As measured, ZrS2 (P-3m1) has a band gap of 1.68 eV (n-type). Within SG4, rhombohedral zirconium disulfide [R3̄m] (-3% biaxial strain in the (0001) plane) is found to have a calculated bandgap energy of 0.5 eV.
orthorhombic IrSiY₂ [Amm2] (-2% uniaxial strain along [001]) was studied in DFT-r2SCAN, where its DOS near EF (about ±0.2 eV) equals 0.642 states/eV per atom, its Fermi velocity averaged over the Fermi surface equals 3.486 10⁵ m/s, its E(ε) − E(0) equals 1.997 meV per atom and its axial stress under uniaxial loading (tensile positive) equals -1.260 GPa.
Within HSEsol, cubic perovskite potassium tantalate (+2.4% shear strain between [001] and [110]) is found to have a lowest zone-centre optic mode frequency (negative when imaginary) of 66.97 1/cm.
rhombohedral Ba₃C₄MgN₈ [R3̄m] was studied in TM (remark: doubtful: the cell and its end members may not have kept one structure), where its energy of mixing ΔE_mix (reference states: MgCN₂ and BaCN₂, both in space group R3̄m) equals 73.67 meV per atom.